Computed values

According to r2SCAN-L, Mg on the Nb site in Nb₃Te (Pm3̄n) (1 in 24) has a density of states within about 0.4 eV of the Fermi level of 0.574 states/eV per atom.
At the r2SCAN+rVV10 level, TaNb₂Al (P4/mmm) shows a density of states within about 0.4 eV of the Fermi level of 0.648 states/eV per atom.
At the r2SCAN+rVV10 level, a neutral Sb vacancy in HfNi6Sb (P4/mmm) (32-atom cell) shows a density of states within about 0.4 eV of the Fermi level of 0.770 states/eV per atom.
At the HSE06 level, Ba on the Sr site (site 1 of 2) in Sr₂Cu (Pnma) (1 in 16) shows a density of states within about 0.4 eV of the Fermi level of 0.717 states/eV per atom.
According to PBEsol, a neutral Bi vacancy in Sc5Ni2Bi (I4/mcm) (32-atom cell) has a density of states within about 0.4 eV of the Fermi level of 1.181 states/eV per atom.
According to r2SCAN+D3(BJ)-ATM, Y₂PdGa₇ (P4mm) has a density of states within about 0.4 eV of the Fermi level of 0.270 states/eV per atom.
According to LAK, 6R-calcium disilicide has a density of states within about 0.4 eV of the Fermi level of 0.121 states/eV per atom.
According to r2SCAN, Sn on the Sb site (site 5 of 5) in ordered GaAs₀.₃₇₅Sb₀.₆₂₅ (P1) (1 in 10) has a density of states within about 0.4 eV of the Fermi level of 0.117 states/eV per atom.
According to PBEsol, Mn on the Fe site (4-fold site) in Fe₃B₂ (P4/mbm) (1 in 24) has a density of states within about 0.4 eV of the Fermi level of 0.792 states/eV per atom, a spin polarisation near the Fermi level of -17.69 %, a net spin moment of the cell of 40.56 μB and a largest spin moment on one atom of 1.898 μB.
According to PBEsol, Rh substituting for Co in C15 NbCo2 (Fd-3m) (1 in 16) has a density of states within about 0.4 eV of the Fermi level of 1.504 states/eV per atom.
At the LDA level, Sc2BiSe (C2/m) shows a density of states within about 0.4 eV of the Fermi level of 0.510 states/eV per atom.
At the r2SCAN level, Na on the Ca site in CaMg₄Au₂ (P4₂/mnm) (1 in 4) shows a density of states within about 0.4 eV of the Fermi level of 0.359 states/eV per atom.